Simulation summary

* gaseous SiCl2(OSiMe3), name: dichloro(trimethylsiloxo)silicon: binary-encounter-Bethe (BEB) theory on G0W0 levels//ωB97X-D3(BJ) (remark: not checked against measurements) total electron-impact ionization cross section at 10 eV 0.103 Å², total electron-impact ionization cross section at 12 eV 0.521 Å², total electron-impact ionization cross section at 15 eV 2.86 Å², total electron-impact ionization cross section at 20 eV 8.62 Å², total electron-impact ionization cross section at 30 eV 16.5 Å², total electron-impact ionization cross section at 50 eV 22.7 Å²
* gaseous SnCl2(NMe2)2, name: dichlorobis(dimethylamido)tin: binary-encounter-Bethe (BEB) theory on G0W0 levels//ωB97X-D3(BJ) (remark: not checked against measurements) total electron-impact ionization cross section at 10 eV 0.288 Å², total electron-impact ionization cross section at 12 eV 1.01 Å², total electron-impact ionization cross section at 15 eV 3.88 Å², total electron-impact ionization cross section at 20 eV 10.1 Å², total electron-impact ionization cross section at 30 eV 19.0 Å², total electron-impact ionization cross section at 50 eV 26.0 Å²
* gaseous CHClI, name: chloroiodomethyl radical: binary-encounter-Bethe (BEB) theory on G0W0 levels//ωB97X-D3(BJ) (remark: not checked against measurements) total electron-impact ionization cross section at 10 eV 0.178 Å², total electron-impact ionization cross section at 12 eV 0.945 Å², total electron-impact ionization cross section at 15 eV 2.63 Å², total electron-impact ionization cross section at 20 eV 5.34 Å², total electron-impact ionization cross section at 30 eV 8.76 Å², total electron-impact ionization cross section at 50 eV 11.1 Å²
* gaseous SBr2, name: sulfur dibromide: binary-encounter-Bethe (BEB) theory on G0W0 levels//ωB97X-D3(BJ) (remark: not checked against measurements) total electron-impact ionization cross section at 10 eV 0.136 Å², total electron-impact ionization cross section at 12 eV 0.788 Å², total electron-impact ionization cross section at 15 eV 2.71 Å², total electron-impact ionization cross section at 20 eV 5.87 Å², total electron-impact ionization cross section at 30 eV 9.64 Å², total electron-impact ionization cross section at 50 eV 12.1 Å²
* gaseous SiH2(OiPr), name: dihydrido(isopropoxo)silicon: binary-encounter-Bethe (BEB) theory on G0W0 levels//ωB97X-D3(BJ) (remark: not checked against measurements) total electron-impact ionization cross section at 10 eV 0.253 Å², total electron-impact ionization cross section at 12 eV 0.594 Å², total electron-impact ionization cross section at 15 eV 1.94 Å², total electron-impact ionization cross section at 20 eV 5.17 Å², total electron-impact ionization cross section at 30 eV 9.92 Å², total electron-impact ionization cross section at 50 eV 13.7 Å²
* gaseous CdI, name: cadmium monoiodide: binary-encounter-Bethe (BEB) theory on G0W0 levels//ωB97X-D3(BJ) (remark: not checked against measurements) total electron-impact ionization cross section at 10 eV 0.587 Å², total electron-impact ionization cross section at 12 eV 2.00 Å², total electron-impact ionization cross section at 15 eV 3.98 Å², total electron-impact ionization cross section at 20 eV 6.28 Å², total electron-impact ionization cross section at 30 eV 9.17 Å², total electron-impact ionization cross section at 50 eV 10.7 Å²
* gaseous SnCl2(OH2), name: aquadichlorotin: binary-encounter-Bethe (BEB) theory on G0W0 levels//ωB97X-D3(BJ) (remark: not checked against measurements) total electron-impact ionization cross section at 10 eV 0.0376 Å², total electron-impact ionization cross section at 12 eV 0.655 Å², total electron-impact ionization cross section at 15 eV 2.79 Å², total electron-impact ionization cross section at 20 eV 6.07 Å², total electron-impact ionization cross section at 30 eV 10.3 Å², total electron-impact ionization cross section at 50 eV 13.3 Å²
* gaseous CrO2(NMe2)2, name: bis(dimethylamido)dioxochromium: binary-encounter-Bethe (BEB) theory on G0W0 levels//ωB97X-D3(BJ) (remark: not checked against measurements) total electron-impact ionization cross section at 10 eV 0.304 Å², total electron-impact ionization cross section at 12 eV 0.958 Å², total electron-impact ionization cross section at 15 eV 2.97 Å², total electron-impact ionization cross section at 20 eV 7.83 Å², total electron-impact ionization cross section at 30 eV 15.2 Å², total electron-impact ionization cross section at 50 eV 21.7 Å²
* gaseous InH2(OEt), name: ethoxodihydridoindium: binary-encounter-Bethe (BEB) theory on Hartree-Fock orbitals with an ωB97M-V threshold (remark: not checked against measurements) total electron-impact ionization cross section at 10 eV 0.0577 Å², total electron-impact ionization cross section at 12 eV 0.407 Å², total electron-impact ionization cross section at 15 eV 1.49 Å²
* gaseous TeMeCl, name: chloro(methyl)tellurium: binary-encounter-Bethe (BEB) theory on G0W0 levels//ωB97X-D3(BJ) (remark: not checked against measurements) total electron-impact ionization cross section at 10 eV 0.560 Å², total electron-impact ionization cross section at 12 eV 1.30 Å², total electron-impact ionization cross section at 15 eV 3.10 Å², total electron-impact ionization cross section at 20 eV 6.08 Å², total electron-impact ionization cross section at 30 eV 9.78 Å², total electron-impact ionization cross section at 50 eV 12.2 Å²
* gaseous RhBr(CO)3, name: bromotricarbonylrhodium: binary-encounter-Bethe (BEB) theory on G0W0 levels//ωB97X-D3(BJ) (remark: not checked against measurements) total electron-impact ionization cross section at 10 eV 0.310 Å², total electron-impact ionization cross section at 12 eV 1.55 Å², total electron-impact ionization cross section at 15 eV 3.69 Å², total electron-impact ionization cross section at 20 eV 7.19 Å², total electron-impact ionization cross section at 30 eV 12.9 Å², total electron-impact ionization cross section at 50 eV 17.7 Å²
* gaseous GeH3(SMe), name: (methanethiolato)germane: binary-encounter-Bethe (BEB) theory on G0W0 levels//ωB97X-D3(BJ) (remark: not checked against measurements) total electron-impact ionization cross section at 10 eV 0.173 Å², total electron-impact ionization cross section at 12 eV 0.756 Å², total electron-impact ionization cross section at 15 eV 2.40 Å², total electron-impact ionization cross section at 20 eV 5.41 Å², total electron-impact ionization cross section at 30 eV 9.34 Å², total electron-impact ionization cross section at 50 eV 11.9 Å²
* gaseous SnCl2(SMe2), name: dichloro(dimethyl sulfide)tin: binary-encounter-Bethe (BEB) theory on G0W0 levels//ωB97X-D3(BJ) (remark: not checked against measurements) total electron-impact ionization cross section at 10 eV 0.242 Å², total electron-impact ionization cross section at 12 eV 1.43 Å², total electron-impact ionization cross section at 15 eV 4.50 Å², total electron-impact ionization cross section at 20 eV 9.78 Å², total electron-impact ionization cross section at 30 eV 16.6 Å², total electron-impact ionization cross section at 50 eV 21.3 Å²
* gaseous RuBr2(CO)4, name: dibromotetracarbonylruthenium: binary-encounter-Bethe (BEB) theory on Hartree-Fock orbitals with an ωB97M-V threshold (remark: not checked against measurements) total electron-impact ionization cross section at 10 eV 0.153 Å²
* gaseous SnCl2(NH3), name: amminedichlorotin: binary-encounter-Bethe (BEB) theory on G0W0 levels//ωB97X-D3(BJ) (remark: not checked against measurements) total electron-impact ionization cross section at 10 eV 0.160 Å², total electron-impact ionization cross section at 12 eV 1.06 Å², total electron-impact ionization cross section at 15 eV 3.52 Å², total electron-impact ionization cross section at 20 eV 7.09 Å², total electron-impact ionization cross section at 30 eV 11.6 Å², total electron-impact ionization cross section at 50 eV 14.7 Å²
* gaseous Ga(O)Me, name: methyloxogallium: binary-encounter-Bethe (BEB) theory on G0W0 levels//ωB97X-D3(BJ) (remark: not checked against measurements) total electron-impact ionization cross section at 10 eV 0.0515 Å², total electron-impact ionization cross section at 12 eV 0.519 Å², total electron-impact ionization cross section at 15 eV 1.35 Å², total electron-impact ionization cross section at 20 eV 3.05 Å², total electron-impact ionization cross section at 30 eV 5.40 Å², total electron-impact ionization cross section at 50 eV 7.50 Å²